{"compound": "Ba3Sr3S2Se4", "space_group": "C2, No. 5", "method": "r2SCAN+D3(BJ)+SOC", "energy of formation [eV per atom]": -2.43}
{"compound": "Ti4GaSi", "space_group": "I422", "method": "PBEsol", "density of states within about 0.2 eV of the Fermi level [states/eV per atom]": 0.832, "shear modulus (Hill average) [GPa]": 81.59, "Young's modulus (Hill average) [GPa]": 204.0, "elastic constant C11 [GPa]": 204.5, "elastic constant C12 [GPa]": 100.6, "elastic constant C13 [GPa]": 88.83}
{"compound": "Pd3In", "space_group": "Pm-3m, No. 221", "system": "uniaxial strain ε = +1% along [001]", "method": "HSE06", "remark": "without LO-TO splitting", "top optical phonon [cm⁻¹]": 194}
{"compound": "SiGeS2Se2", "space_group": "Imma, No. 74", "method": "rVV10", "hole mass (harmonic mean over directions) [m_e]": 1.019, "shear modulus (Hill average) [GPa]": 8.54, "Young's modulus (Hill average) [GPa]": 22.52, "highest zone-centre vibration of the computed cell [cm⁻¹]": 509.2, "energy of mixing from SiSSe and GeSSe in the Cmmm structure [meV/atom]": 0.753, "Poisson's ratio (Hill average)": 0.318}